With LDA, we obtain for polar orthorhombic Hf0.5Zr0.5O2 (space group Pca2₁) ((101) epitaxial film, biaxial strain of +1%, alloy modelled by one Hf16Zr16O64 SQS, spatially uniform switching by oxygen transit through the metal planes, via Pbcm) (remark: not checked against measurements) a ΔEsw (switching barrier) of 168.5 meV per formula unit and a half of the polarisation reversal 2P_s along the c-axis of 67.9 μC/cm2.
Calculations on carbon-doped polar orthorhombic Hf0.5Zr0.5O2 (space group Pca2_1), C on 1.56% of anion sites, compensating V_O on 1.56% of O sites (zero stress, single Hf16Zr16CO62 SQS, homogeneous polarization switching via the tetragonal phase) with HSE06 on r2SCAN+rVV10 geometries (remark: not checked against measurements) yield a ΔEsw (switching barrier) of 33.6 meV per formula unit.
Calculations on ZrO2 (polar orthorhombic Pca2₁) doped with Er on 6.25% of the cation sublattice and charge-balanced by vacancies on 1.56% of O sites ((001) epitaxial film, biaxial strain of +2%, alloy modelled by one Zr30Er2O63 SQS, spatially uniform switching by oxygen transit through the metal planes, via Pbcm) with LDA (remark: not checked against measurements) yield a ΔEsw (switching barrier) of 130.9 meV per formula unit, an energy difference between the reversed and initial states at fixed dopant positions of 2.5 meV per formula unit and a half of the polarisation reversal 2P_s along the c-axis of 67.0 μC/cm2.
With HSE06 on r2SCAN+rVV10 geometries, we obtain for polar o-HfO2 co-doped on the cation sublattice with La (6.25%) and Nb (6.25%) ((001) epitaxial film, biaxial strain of +2%, alloy modelled by one Hf28La2Nb2O64 SQS, spatially uniform switching by oxygen transit through the metal planes, via Pbcm) (remark: not checked against measurements) a ΔEsw (switching barrier) of 199.2 meV per formula unit.
Calculations on wurtzite Al0.67Sc0.33N with As on 4.17% of the anion sites (stress-free, one quasi-random Al32Sc16N46As2 cell, lowest unconstrained path found for polarization reversal in 48 formula units) with r²SCAN (remark: not checked against measurements) yield a ΔEsw (switching barrier) of 58.9 meV per formula unit.
With GGA-PBEsol, we obtain for wurtzite AlN with 16.7% Mg and 16.7% Ti on the cation sublattice ((0001) epitaxial film, biaxial strain of +1%, alloy modelled by one Al32Mg8Ti8N48 SQS, spatially uniform P reversal passing through hexagonal BN-like layers) (remark: not checked against measurements) a ΔEsw (switching barrier) of 154.9 meV per formula unit, an energy difference between the reversed and initial states at fixed dopant positions of -1.7 meV per formula unit and a half of the polarisation reversal 2P_s along the c-axis of 117.2 μC/cm2.
Calculations on HfO2 (polar orthorhombic Pca2₁) doped with Ba on 6.25% of the cation sublattice and charge-balanced by vacancies on 3.12% of O sites ((001) epitaxial film, biaxial strain of 0%, alloy modelled by one Hf30Ba2O62 SQS, spatially uniform switching by oxygen transit through the metal planes, via Pbcm) with r²SCAN (remark: not checked against measurements) yield a ΔEsw (switching barrier) of 150.1 meV per formula unit, an energy difference between the reversed and initial states at fixed dopant positions of 0.0 meV per formula unit and a half of the polarisation reversal 2P_s along the c-axis of 62.9 μC/cm2.
Calculations on wurtzite AlN with Zn on 8.33% of the cation sites and Ti on 8.33% of the cation sites ((0001) film at -1% biaxial strain, one quasi-random Al40Zn4Ti4N48 cell, lowest unconstrained path found for polarization reversal in 48 formula units) with LDA (remark: not checked against measurements) yield a ΔEsw (switching barrier) of 90.3 meV per formula unit.
Calculations on polar o-Hf0.5Zr0.5O2 co-doped on the cation sublattice with Mg (3.12%) and Ta (6.25%) (stress-free cell, one SQS of composition Zr15Hf14Ta2MgO64, uniform +P to -P reversal, polar ↔ spacer layers) with GGA-PBEsol (remark: not checked against measurements; another path to the same state is lower) yield a ΔEsw (switching barrier) of 86.0 meV per formula unit.
Calculations on polar o-HfO2 co-doped on the cation sublattice with Ca (6.25%) and Nb (12.5%) (stress-free cell, one SQS of composition Hf26Nb4Ca2O64, uniform +P to -P reversal, polar ↔ spacer layers) with LDA (remark: not checked against measurements; the band's highest image may be no saddle; another path to the same state is lower) yield a ΔEsw (switching barrier) of 110.1 meV per formula unit.
Calculations on polar orthorhombic (Pca21) Hf0.25Zr0.75O2 with Si on 3.12% of the cation sites (stress-free, one quasi-random Zr24Hf7SiO64 cell, lowest unconstrained path found for polarization reversal in 32 formula units) with GGA-PBEsol (remark: not checked against measurements) yield a ΔEsw (switching barrier) of 12.8 meV per formula unit.
With GGA-PBEsol, we obtain for wurtzite AlN with Ga on 12.5% of the cation sites and La on 12.5% of the cation sites (stress-free, one quasi-random Al36Ga6La6N48 cell, lowest unconstrained path found for polarization reversal in 48 formula units) (remark: not checked against measurements) a ΔEsw (switching barrier) of 49.3 meV per formula unit.